DFT results

GGA-PBEsol run on Al2AuMg8 (Immm), (001) slab, 21.4 Å slab finished: theoretical band gap = 0.00 eV
GGA-PBEsol run on Sc5Sb4Se (Immm), (010) slab, 8.6 Å slab finished: surface energy = 0.62 J/m²
BLYP run on ordered Sr0.5Ca0.5AuGa (C2/m) finished: density of states within about 0.4 eV of the Fermi level = 0.537 states/eV per atom
HSE run on In2CaAs2O7 (R32) finished: theoretical widest gap near the Fermi level = 4.242 eV, theoretical gap between filled and empty levels = 4.242 eV
PET-OMAD-S (machine-learned potential) run on zeta′-SnAu5, Na-for-Au substitution (next to 10 Au and 2 Sn), substitution level 1/20 finished: substitution energy = -0.51 eV
HSE run on Al2Ni2Se5 (P-3m1), 2D slab, 1L nanosheet (remark: not the ground state; doubtful: it includes the strain energy of another functional's geometry) finished: formation energy = -0.59 eV per atom
r²SCAN+D3(BJ)+SOC run on ordered Hf0.5Ti0.5S0.5Se1.5 (P3m1), Sb-for-Se substitution (site 6 of 6), substitution level 1/18 finished: density of states within about 0.4 eV of the Fermi level = 0.337 states/eV per atom
mBEEF run on Mg2ScTi3S8 (R-3m), Se substituting for S (next to 1 Mg and 3 Ti), 1 in 16 (remark: doubtful: the average over energy may be far from the value at the Fermi level itself, and can even change the other way) finished: density of states within about 0.4 eV of the Fermi level = 0.623 states/eV per atom
r²SCAN run on SnPd5 (R32), neutral Sn vacancy, 24-atom cell, Sn-rich growth conditions finished: formation energy = 3.51 eV
HISS run on B5As3Sb2 (C2), (100) slab, 15.7 Å slab finished: electron affinity = 5.01 eV
HSE run on ordered AlP0.75As0.25 (Amm2), neutral P vacancy (site 1 of 4), supercell size: 32 atoms (remark: doubtful: a hybrid seldom loses a moment, so this one has probably kept a false state from its start) finished: theoretical widest gap near the Fermi level = 1.446 eV, theoretical gap between filled and empty levels = 0.000 eV, net spin moment of the cell = 0.000 μB, largest spin moment on one atom = 0.000 μB
optPBE-vdW run on Pd2Ni2AgIn5 (P3m1), (11-20) surface, 6.6 Å film (remark: doubtful: it includes the strain energy of another functional's geometry) finished: surface energy = 0.89 J/m²
mBEEF run on MgPtIn (F-43m), (110) surface, 13.4 Å film (remark: doubtful: it includes the strain energy of another functional's geometry) finished: surface energy = 0.97 J/m²
r²SCAN+D3(BJ) run on ordered TaPtSe2.5Te1.5 (P3m1) finished: lattice constant a = 3.694 Å, lattice constant c = 24.38 Å
vdW-DF2 run on stannite CdCu2GeTe4, Ti-for-Cd substitution, substitution level 1/5 (remark: doubtful: it includes the strain energy of another functional's geometry) finished: substitution energy = -0.40 eV
GGA-PBEsol run on Hf2CoRh (P4/mmm) (remark: doubtful: the cells may be in different spin or electronic states, so their differences needn't come from the stated change) finished: density of states within about 0.4 eV of the Fermi level = 0.939 states/eV per atom